| formula | system | theory | remark | Ru 3d5/2 CLS relative to the substrate component [eV] |
|---|---|---|---|---|
| clean RuAl(110) | surface Ru atom (bonded to H, 6 Al and 4 Ru; level with the adsorbate-free surface's top heavy atom; one of 2 alike) beside reacted Pt(MeCp)Me3 (split into C8H12Pt (on Al and Ru), CH3 (on Al and Ru) and H (on Ru)), adsorption density 1.00 nm⁻² | RPBE ΔSCF on r²SCAN+rVV10 geometries | its lab check passed, but had no case like this; other products may be lower | -0.12 |